When the Si-Y pair (Si_Al–Y_Al) in α-Al₂O₃ (in the q = +1 charge state) is calculated with DFT (r2SCAN) (remark: such values missed their lab check), the mean initial-state O 1s binding energy shift of 3 atoms at 1.5 Å from the defect centre, relative to the pristine crystal is 0.66 eV, the initial-state ΔEB(O 1s) w.r.t. perfect crystal (avg. of 3 atoms at r = 2.8 Å from defect center, lower-valued of 2 site types at this r) is 0.07 eV, the initial-state ΔEB(O 1s) w.r.t. perfect crystal (avg. of 3 atoms at r = 2.8 Å from defect center, higher-valued of 2 site types at this r) is 0.81 eV and the mean initial-state O 1s binding energy shift of 2 atoms at 4.3 Å from the defect centre, relative to the pristine crystal is 0.49 eV. We ran DFT (r2SCAN) on Ti on Hf's site next to interstitial N in monoclinic HfO2 (P21/c) (charge +1) (remark: such values missed their lab check) and found that its O 1s binding energy shift relative to defect-free bulk in the initial-state approximation (single atom 2.9 Å from the defect centre) is 0.29 eV, its O 1s binding energy shift relative to defect-free bulk in the initial-state approximation (single atom 3.1 Å from the defect centre) is 0.12 eV, its O 1s binding energy shift relative to defect-free bulk in the initial-state approximation (single atom 3.2 Å from the defect centre) is 0.19 eV, its O 1s binding energy shift relative to defect-free bulk in the initial-state approximation (single atom 3.5 Å from the defect centre) is 0.29 eV, its O 1s binding energy shift relative to defect-free bulk in the initial-state approximation (single atom 3.7 Å from the defect centre) is 0.14 eV and its O 1s binding energy shift relative to defect-free bulk in the initial-state approximation (single atom 5.4 Å from the defect centre) is 0.37 eV. When C on O's site next to Sr on Zr's site in monoclinic ZrO2 (P21/c) (charge +2, on the O site with 3 Zr at 2.05 to 2.16 Å) is calculated with DFT (r2SCAN) (remark: such values missed their lab check), the O 1s binding energy shift relative to defect-free bulk in the initial-state approximation (single atom 4.9 Å from the defect centre) is 0.14 eV, the O 1s binding energy shift relative to defect-free bulk in the initial-state approximation (single atom 5.3 Å from the defect centre) is 0.63 eV, the initial-state ΔEB(O 1s), defective minus perfect crystal, for a single atom 5.8 Å from the defect centre (lower signed value of 2 site types there) is 0.56 eV and the initial-state O 1s core-level binding energy shift relative to the pristine crystal for an atom 5.8 Å from the defect center (higher value of 2 inequivalent site types at that distance) is 0.68 eV. When the Al-Zr pair (Al_Sc–Zr_Sc) in bixbyite Sc₂O₃ (net charge +1, on 6-fold Sc (Sc–O distance 2.12 Å) and 6-fold Sc (Sc–O distances 2.08 to 2.16 Å) sites) is calculated with DFT (r2SCAN) (remark: such values missed their lab check), the O 1s binding energy shift relative to defect-free bulk in the initial-state approximation (single atom 0.8 Å from the defect centre) is 0.45 eV, the O 1s binding energy shift relative to defect-free bulk in the initial-state approximation (single atom 2.4 Å from the defect centre) is 0.07 eV, the mean initial-state O 1s binding energy shift of 2 atoms at 2.5 Å from the defect centre, relative to the pristine crystal is 0.57 eV, the O 1s binding energy shift relative to defect-free bulk in the initial-state approximation (single atom 2.6 Å from the defect centre) is 0.05 eV, the O 1s binding energy shift relative to defect-free bulk in the initial-state approximation (single atom 2.8 Å from the defect centre) is 0.09 eV and the O 1s binding energy shift relative to defect-free bulk in the initial-state approximation (single atom 2.9 Å from the defect centre) is 0.52 eV. When Zr on Y's site next to interstitial O in cubic Y2O3 (Ia-3) (charge -1, on the Y site with 6 O at 2.25 to 2.33 Å) is calculated with DFT (r2SCAN) (remark: such values missed their lab check), the O 1s binding energy shift relative to defect-free bulk in the initial-state approximation (single atom 1.0 Å from the defect centre) is -0.74 eV, the initial-state ΔEB(O 1s) w.r.t. perfect crystal (avg. of 2 atoms at r = 2.1 Å from defect center, lower-valued of 2 site types at this r) is -0.25 eV, the initial-state O 1s core-level binding energy shift relative to the pristine crystal for an atom 2.1 Å from the defect center (higher value of 2 inequivalent site types at that distance) is -0.15 eV, the O 1s binding energy shift relative to defect-free bulk in the initial-state approximation (single atom 2.8 Å from the defect centre) is 0.01 eV, the O 1s binding energy shift relative to defect-free bulk in the initial-state approximation (single atom 3.0 Å from the defect centre) is -0.09 eV and the O 1s binding energy shift relative to defect-free bulk in the initial-state approximation (single atom 3.3 Å from the defect centre) is -0.45 eV. We ran DFT (r2SCAN) on the Ga-vacancy pair (Ga_Mg–V_O) in rock-salt MgO (in the q = +1 charge state) (remark: such values missed their lab check) and found that its mean initial-state O 1s binding energy shift of 4 atoms at 2.4 Å from the defect centre, relative to the pristine crystal is 0.74 eV, its initial-state ΔEB(O 1s), defective minus perfect crystal, for a single atom 3.1 Å from the defect centre (lower signed value of 2 site types there) is 0.48 eV, its initial-state O 1s core-level binding energy shift relative to the pristine crystal for an atom 3.1 Å from the defect center (higher value of 2 inequivalent site types at that distance) is 0.63 eV and its mean initial-state O 1s binding energy shift of 4 atoms at 3.7 Å from the defect centre, relative to the pristine crystal is 0.52 eV.